Calculated properties

[PBEsol] orthorhombic As1 B6 P4 Sb1 (C222): hole conductivity effective mass (directional harmonic mean) = 0.268 m_e, GH = 136.8 GPa, Young's modulus (Voigt–Reuss–Hill average) = 315.1 GPa, highest zone-center phonon frequency of the computed cell = 768.2 1/cm, alloy formation enthalpy from the I-4m2 parent compounds B3P2As and B3P2Sb = 7.669 meV/atom, νH = 0.152
[HSE06+D3(BJ)-ATM] triclinic Al1 Ga4 In1 O12 Sc2 (P1): calculated bandgap = 4.49 eV
[SCAN] cubic TiC: average DOS within approximately ±0.2 eV of the Fermi level = 0.127 states/eV per atom
[r2SCAN] tetragonal Ba1 K5 Sb3 Sr1 (I-4m2): hole conductivity effective mass (directional harmonic mean) = 0.719 m_e, highest zone-center phonon frequency of the computed cell = 133.4 1/cm
[r2SCAN] monoclinic Co1 Ir1 Si2 (P21), (100) slab, 9.2 Å thick film (remark: doubtful: it includes the strain energy of another functional's geometry): surface formation energy = 2.29 J/m2
[PBE] cubic Al3 F12 Y1 (Im-3m): electron effective mass m* = 0.57 m_e
[r2SCAN] orthorhombic Au1 Br1 (Fddd), S(Br) defect, 25% S-doped, under +2% (110) epitaxial strain: net spin magnetic moment per cell = 1 μB, largest atomic spin magnetic moment = 0.415 μB
[LDA] rhombohedral Bi2 S1 Se2 (R-3m), sheet, 2-layer slab: ionization energy = 5.84 eV
[SevenNet-l3i5 (machine-learned potential)] SnSi3Ge4 (P3m1), P substituting for Ge (site 2 of 4), 1 in 16: substitution energy = -0.15 eV
[PBEsol] rhombohedral C5 Ti8 (R-3m), N(C) defect (site 2 of 3), sublattice concentration 1/10: average DOS within approximately ±0.4 eV of the Fermi level = 0.473 states/eV per atom
[PBE] ζ-Fe2N, (001) slab, 9.5 Å thick film: E_vac − EF = 3.80 eV
[PBEsol] tetragonal Ge1 Hf2 O8 Si1 (I-4): elastic constant C44 = 83.68 GPa, highest zone-center phonon frequency of the computed cell = 850.3 1/cm, νH = 0.315, polycrystalline longitudinal sound velocity = 6.850 km/s, aggregate shear-wave velocity VS = 3.560 km/s, Debye temperature ΘD from the average sound velocity = 552.3 K
[LDA] Mo2ZrTiO8 (C222): calculated bandgap = 0.00 eV
[PBEsol] tetragonal N3 Sc2 Y1 (I4/mmm), (110) slab, 4.6 Å thick film: average nearest-neighbor distance = 2.152 Å, slab thickness between the outermost nuclei = 2.436 Å, minimum interatomic distance = 2.075 Å
[PBEsol] Cd2Be2S3Te (P3m1), (11-20) surface, 7.8 Å film: EA = 3.75 eV
[PBE] orthorhombic Mn1 Rb2 S2 (Ibam), Au(Mn) defect, sublattice concentration 1/6 (remark: not the ground state): net spin magnetic moment per cell = 24 μB, largest atomic spin magnetic moment = 3.980 μB